Calculated properties

## Li at an W site in a-WSi2, unweighted average over sites
r²SCAN results
remark: a learned potential made the glass
Bader charge of Li: 0.84 e
atomic volume of Li from Bader analysis: 2.9 Å3
Li magmom: 0 μ_B
d_min(Li–X), X = any neighbouring atom: 2.42 Å

## diamond-cubic Ge (space group Fd-3m), C on Ge's site next to In on Ge's site, in its lowest form at each charge
HSE results
minimum eigenvalue of the elastic dipole tensor P(q = -1), electron chemical potential at the VBM (positive for a defect that expands the host): -8.3 eV
P2 (principal elastic dipole components ordered P1 ≤ P2 ≤ P3, positive = expansive), q = -1, EF = E_VBM: -8.3 eV
largest principal value of the elastic dipole tensor in charge state -1 with the Fermi level at the VBM (positive for lattice expansion): -6.2 eV

## splitting of adsorbed MoBr3 into adsorbed MoBr2 and one bromine adatom on Si-terminated Mo3Si(110) with silicon predeposited at an areal density of 17.7 atoms/nm², surface cell area 1.35 nm²
rev-vdW-DF2 results
remark: this method missed its lab check on clean surfaces' barriers; the surface itself rearranges; an adsorbed state may be short-lived; the search may have missed a lower arrangement of the layer
forward barrier Ea,fwd, referenced to the adsorbed reactant: 0.14 eV

## monolayer of SnS-type PbGeTe2 whose upper sublayer holds Ge and Te and whose lower sublayer holds Pb and Te, PE phase, fixed FE cell
r²SCAN results
remark: not checked against measurements
energy relative to the polar phase: 191.68 meV per 4-atom cell

## gas-phase silylation Ti(N(CH3)2)2Cl2 + Si2H6 → Ti(N(CH3)2)2(SiH3)Cl + SiH3Cl
r2SCAN-D4//ωB97X-D3(BJ) results
remark: not checked against measurements
ΔrH(298 K): 100.0 kJ/mol

## rhombohedral BTO, ruthenium substitutional on barium
DD-RSH-CAM results
remark: not converged with the cell's size; less sure for a partly filled d or f shell; the carriers may be the host's own; a charge may not be stable
(1−/3−) level relative to the valence band maximum: 4.35 eV
(1−/3−) level's depth below the conduction band minimum: 0.84 eV

## molybdenum mononitride (space group Pnma), lanthanum substitutional on molybdenum
r²SCAN results
Bader charge on La: 1.54 e
μ(La): 0 μ_B
defect relaxation volume: 13.2 Å3
d_min(La-N): 2.34 Å
d_min(La-Mo): 2.84 Å

## 5-fold site on the CrF3(01-12) surface, reaction Cr* + 3 F* + Sn(acac)2(g) → Cr vacancy + CrF2(acac)(g) + SnF(acac)(g) at a top Cr atom (originally bonded to 5 F), 1.27 nm² surface cell
RPBE//r2SCAN+rVV10 results
remark: r2SCAN+rVV10 missed its lab check on which materials etch; includes a rearrangement of the surface
energy change of the overall reaction per etched atom: 2.27 eV